DFT results

Within r2SCAN, an O atom (bonded to 1 In, 1 Ga and 1 Zn; 3.21 Å from the defect) at an O vacancy (charge 0; the missing O was bonded to 1 In, 1 Ga and 1 Zn; nearest metals Zn at 2.2 Å, In at 2.2 Å, Ga at 2.6 Å, Zn at 3.2 Å and Zn at 3.3 Å) in low-density non-crystalline InGaZnO₄ (mass density 5.53 g/cm³) (remark: such values missed their lab check; a learned potential made the glass; it may ionize in a larger cell) is found to have a ¹⁷O quadrupolar coupling constant C_Q of 5.57 MHz and an electric-field-gradient (EFG) asymmetry η of 0.61.